AgAu3In4O8 (R-3m) | LDA (remark: doubtful: it includes the strain energy of another functional's geometry) | alloy formation enthalpy from the R-3m parent compounds AgInO2 and AuInO2: -6.904 meV per atom
Ga4Al3N7 (Cm), manganese substituting for aluminum (site 2 of 3), 16.7% Mn | PBEsol | theoretical ε(lowest unoccupied) − ε(highest occupied): 0.000 eV
HHgOF (P212121), Br substituting for O, 1 in 8 | LDA (remark: doubtful: it includes the strain energy of another functional's geometry) | substitution energy: 1.90 eV
Ti3CrAl2C2 (P3m1) | vdW-DF | DOS near EF (about ±0.4 eV): 0.490 states/eV per atom
NiZn2Al6 (P-62m), (10-10) surface, 11.9 Å film | HSE12s (remark: doubtful: it includes the strain energy of another functional's geometry) | surface energy per unit area: 0.86 J/m2
BaAu2AgGa (I-4m2), (100) surface, 6.7 Å film | HSE06 | theoretical Eg: 0.00 eV
Ag2HfCl6 (P-31m), freestanding sheet, 2 layers | rVV10 | ionization potential: 6.97 eV
HfZrTiS6 (Cm), freestanding sheet, 1 layer | r2SCAN+D3(BJ) | electron affinity (EA): 5.61 eV